Mn5Co (Cmmm), (001)-oriented surface, outermost layer 3 Mn, subsurface Mn2Co
functional: DFT (r2SCAN)
work function: 4.61 eV